Calculated properties

[r2SCAN] antipolar orthorhombic (Pbca) HfO2 doped with 12.5 cat.% Ti, clamped to the polar phase's (111) plane at +2% biaxial strain, in its own lowest orientation, one quasi-random Hf28Ti4O64 cell (remark: not checked against measurements): energy relative to the polar Pca21 film = 19.4 meV per formula unit
[LDA] Lu-substituted polar orthorhombic Hf0.5Zr0.5O2 with Lu on 6.25% of cation sites and 1.56% of the O sites vacant to compensate it, clamped to the polar phase's (111) plane at +2% biaxial strain, in its own lowest orientation, one quasi-random Hf15Zr15Lu2O63 cell (remark: not checked against measurements): energy relative to the polar Pca21 film = 0.0 meV per formula unit